First-principles data

With DFT (PBEsol), we obtain for ZrTiPd6 (space group P63/mmc) a density of states within about 0.4 eV of the Fermi level of 0.341 states/eV per atom, a shear modulus (Hill average) of 92.60 GPa, a Young's modulus (Hill average) of 240.9 GPa, an elastic constant C11 of 339.2 GPa, an elastic constant C12 of 139.2 GPa and an elastic constant C13 of 126.0 GPa.
Calculations on Cu2InFeSe4(100) (space group I-42m) (5.6-Å-thick slab) with DFT (r2SCAN) yield a net moment of 0.38 μB/atom.
With BEEF-vdW, we obtain for Si substituting for Ga (Si(Ga)) in full-Heusler CrCo2Ga (1/8 substitution) a density of states within about 0.4 eV of the Fermi level of 0.951 states/eV per atom, a spin polarisation near the Fermi level of 79.61 %, a net spin moment of the cell of 25.16 μB and a largest spin moment on one atom of 1.811 μB.
With DFT (r2SCAN), we obtain for neutral Al on the Zn site (Al(Zn)) in NbZn2Al (space group P4/mmm) (32-site supercell) a density of states within about 0.4 eV of the Fermi level of 0.222 states/eV per atom.
Calculations on Ga substituting for In (Ga(In)) in La2InGe2 (space group P4/mbm) (1/6 substitution) with hybrid DFT (HSE06) (remark: doubtful: it includes the strain energy of another functional's geometry) yield a substitution energy of 0.23 eV.
With optB88-vdW, we obtain for a neutral Pt vacancy defect (Vac(Pt)) (site 2 of 5) in ordered PtS0.8SeTe0.2 (space group P3m1) (45-atom cell, chemical potentials of the pure elements) (remark: doubtful: it includes the strain energy of another functional's geometry) a defect formation energy of 3.15 eV.
Calculations on a nanosheet of MnNb2S6 with DFT (PBEsol) yield a lattice constant a of 3.238 Å, a lattice constant b of 17.57 Å and a height between the outermost atoms of 3.612 Å.
Calculations on neutral Zr on the Pb site (Zr(Pb)) in PbAl2ZrO6 (space group R3) (70-atom cell, chemical potentials of the pure elements) with MACE-MPA-0 (machine-learned potential) yield a defect formation energy of -3.35 eV.